Calculated properties

Q: What does PBEsol on r²SCAN geometries give for Cl on N's site (in the electrode's outer plane; nearest its centre are Cl at 0.0 Å, Ti at 2.4 Å and Ti at 2.5 Å) in a stack of monoclinic ZrO2(010) between TiN(001) electrodes with 5.5 more O per nm² (remark: atoms' shifts narrowly missed their lab check; one small model of the interface)?
A: The initial-state Ti 2p binding-energy shift caused by the defect (one atom 2.4 Å from the defect's centre) is 0.01 eV, the initial-state Ti 2p binding-energy shift caused by the defect (mean over 2 atoms 2.5 Å from the defect's centre, the 3rd highest in value of 3 sorts there) is -0.28 eV, the initial-state Ti 2p binding-energy shift caused by the defect (one atom 2.5 Å from the defect's centre, the 2nd highest in value of 3 sorts there) is -0.22 eV, the initial-state Ti 2p binding-energy shift caused by the defect (one atom 2.5 Å from the defect's centre, the highest in value of 3 sorts there) is -0.11 eV, the initial-state O 1s binding-energy shift caused by the defect (one atom 2.7 Å from the defect's centre) is -0.20 eV and the initial-state O 1s binding-energy shift caused by the defect (one atom 2.8 Å from the defect's centre) is 0.05 eV.

Task: estimate the r²SCAN+rVV10 result for the band of the O-H stretch of weakly hydrogen-bonded OH bonded to Hf and Si (one mode per cell) at the reacting site after the step O-HfCl3* + tBuOH → O-HfCl2(OtBu)* + HCl (earlier: HfCl4 binds at O-H and loses Cl as HCl) on α-cristobalite SiO2(101) with 4.9 single silanols per nm² (1.6 nm² cell) (remark: such values missed their lab check in r2SCAN+rVV10; the product may have lower forms; rough for a hydrogen-bonded group).
Answer: anharmonic wavenumber (Morse estimate) 3423 cm-1

Task: estimate the optB88-vdW//rev-vdW-DF2 result for SiH₂I₂* → SiH₂I* + I* on Ru/Si-terminated CsCl-type RuSi(110) with 7.2 Cl/nm² preadsorbed (0.97 nm² cell) (remark: the same calculation in rev-vdW-DF2 missed its lab check on clean surfaces' barriers; the surface itself rearranges; only an estimate, as no saddle converged; it binds differently on the clean surface; the clean surface's value is doubtful).
Answer: energy of the transition state less that on the clean surface, both relative to the gas 1.12 eV

Task: estimate the HSE06 on r²SCAN+rVV10 geometries result for polar orthorhombic (Pca21) HfO2 with Ce on 12.5% of the cation sites ((111) film at -2% biaxial strain, one quasi-random Hf28Ce4O64 cell, uniform polarization reversal with oxygen crossing the cation planes, through Pbcm).
Answer: calculated band gap (at the transition state) 3.94 eV

Task: estimate the r²SCAN+rVV10 result for the Ir_Al defect in Al₄Sb₃As (space group P4̄3m) (an ordered alloy) (remark: this charge state isn't settled).
Answer: distance from the Ir atom to its nearest neighbour, As (charge 0) 2.42 Å, displacement of the Ir atom from the lattice site (charge 0) 0.26 Å, distance from the Ir atom to its nearest neighbour, As (charge -1) 2.43 Å and displacement of the Ir atom from the lattice site (charge -1) 0.23 Å

Q: What does PBEsol ΔSCF on r²SCAN+rVV10 geometries give for a C atom (bonded to 3 C and Pt) of intact adsorbed Pt(MeCp)Me3 on hydroxylated m-ZrO₂(1̄11) at a bridging OH coverage of 4.5 nm⁻² (coverage 0.75 per nm²) (remark: its lab check passed, but had no case like this)?
A: The core-level C 1s binding energy (from the vacuum level of the adsorbate-free surface, calibrated to one measured line) is 289.85 eV.

Task: estimate the rev-vdW-DF2 result for gaseous GaC9F6H16NO2, the monomer of Ga2(C7H10F6NO2)2(Me)4 (C7H10F6NO2 has SMILES COCCNCC([O-])(C(F)(F)F)C(F)(F)F) (from the crystal with space group P21/c, 2 formula units per primitive cell, hypothetical packing copied from the In analogue) (remark: the molecule's bonds changed as the crystal relaxed, so its structure may be wrong).
Answer: lowest harmonic wavenumber 24 cm-1

Task: estimate the RPBE//r²SCAN+rVV10 result for the reaction NH2(surface) + HCl(g) → Cl(surface) + NH3(g) on (101̄0) surface of GaN, capped with one NH₂ per top-layer Ga and one H per top-layer N, in which 4.1 NH₂ per nm² have been replaced by Cl (0.99 nm² cell) (remark: not checked against measurements).
Answer: mean reaction energy (from zero up to this coverage) -1.00 eV and mean reaction energy (from 2.0 per nm² up to this coverage) -0.91 eV

Task: estimate the r²SCAN on HSE06 geometries result for the O_N–Ca_Al center in wurtzite aluminum nitride (space group P6₃mc) (charge +1, spin 1/2, about C1 symmetry, nucleus: O with 3 Al at 1.87 to 1.89 Å and 1 Ca at 2.20 Å, part of the defect, 3.75 Å from the atom with the most spin).
Answer: quadrupole coupling eQVzz/h of ¹⁷O 3.13 MHz and net spin on the atom (in its Voronoi cell) 0.000 electrons

Task: estimate the harmonic transition-state theory on rev-vdW-DF2 result for the reaction Ir(cyclo[C(CH2CH2)CHCHCHCH])(cod)* → Ir(cod)* + cyclo[C(CH2CH2)CHCHCHCH]* on Ir(100) (cod: 1,5-cyclooctadiene) (remark: this method missed its lab check on barriers; an adsorbate's ring lies on the surface, and has nearly left its metal; close to its periodic image, so may depend on the cell's size; the barrier may be far too high, as the path may not begin at the reactant's lowest pose; no saddle, as the path falls straight to the products).
Answer: log10 of the forward rate constant in s⁻¹ (200 °C) 6.9, log10 of the forward rate constant in s⁻¹ (300 °C) 7.9 and log10 of the forward rate constant in s⁻¹ (400 °C) 8.6

Q: What does ωB97X-D3(BJ) give for gaseous Co(acac)(C4H6)⁻ (quartet, anion of: (acetylacetonato)(butadiene)cobalt) (remark: a ground state's spin is unsure)?
A: The Hirshfeld charge on the Co atom is 0.25 e, the Hirshfeld charge on the acetylacetonato ligand is -0.46 e, the Hirshfeld charge on the butadiene ligand is -0.79 e, the Hirshfeld spin population on the Co atom is 2.56, the Hirshfeld spin population on the acetylacetonato ligand is 0.10 and the Hirshfeld spin population on the butadiene ligand is 0.34.

Q: What does r²SCAN molecular dynamics give for the Ga PKA in gallium(III) phosphide (space group F4̄3m) (bonded to 4 P, 144-atom cell at 0 K, kicked along [-1 0.15 0.55], 46° from pointing at a bonded neighbour, on a line that passes 1.1 Å from the P atom 4.4 Å ahead)?
A: The greatest kinetic energy of any other atom (after a recoil of 6.91 eV) is 1.2 eV, the greatest kinetic energy of any other atom (after a recoil of 8.29 eV) is 1.3 eV, the greatest kinetic energy of any other atom (after a recoil of 9.95 eV) is 1.6 eV, the greatest kinetic energy of any other atom (after a recoil of 11.9 eV) is 1.6 eV, the greatest kinetic energy of any other atom (after a recoil of 14.3 eV) is 2.2 eV and the greatest kinetic energy of any other atom (after a recoil of 17.2 eV) is 2.6 eV.